Computed values

r2SCAN predicts that NaBaRh4P4 (space group No. 65) has a Ba 5p PDOS per atom integrated over occupied states of 6.0, an occupied Ba 5p band center relative to the Fermi level of -14.01 eV, a Rh 4d PDOS per atom integrated over occupied states of 8.2, an occupied Rh 4d band center relative to the Fermi level of -3.99 eV, a P 3p PDOS per atom integrated over occupied states of 3.7 and an occupied P 3p band center relative to the Fermi level of -4.56 eV. r2SCAN predicts that FrLiAm2O4 (space group No. 63) has an Am 6d PDOS per atom integrated over occupied states of 1.3, an occupied Am 6d band center relative to the Fermi level of -4.27 eV, an Am 5f PDOS per atom integrated over occupied states of 6.3, an occupied Am 5f band center relative to the Fermi level of -1.00 eV, an O 2p PDOS per atom integrated over occupied states of 4.9 and an occupied O 2p band center relative to the Fermi level of -3.77 eV. r2SCAN gives Y3ZnN (space group No. 221) an Y 4d PDOS per atom integrated over occupied states of 2.0, an occupied Y 4d band center relative to the Fermi level of -1.58 eV, a Zn 3d PDOS per atom integrated over occupied states of 9.9, an occupied Zn 3d band center relative to the Fermi level of -6.32 eV, a N 2p PDOS per atom integrated over occupied states of 4.2 and an occupied N 2p band center relative to the Fermi level of -3.71 eV. r2SCAN predicts that EuSnF7 (space group P21/c) has a Eu 5d PDOS per atom integrated over occupied states of 0.9, a barycentre of the filled part of the Eu 5d band referenced to the valence band edge Ev of -3.23 eV, a Eu 4f PDOS per atom integrated over occupied states of 6.1, a barycentre of the filled part of the Eu 4f band referenced to the valence band edge Ev of -0.55 eV, a Sn 5s PDOS per atom integrated over occupied states of 0.5 and a barycentre of the filled part of the Sn 5s band referenced to the valence band edge Ev of -6.64 eV.